Crystal; Case; Method; Remark; Transition level above valence band of Si (+1/0) [eV]; Transition level above valence band of Si (0/-1) [eV]
a regular Si-Si bond with added F near the interface of SiO2 on Si(001); 0.2 Å into the amorphous SiO2 from interface 2; TASK; "one site in one model; a metastable level in HSE06; the passivant doesn't stay bonded at the defect; the same calculation in HSE06 missed its lab check"; 0.67; 0.19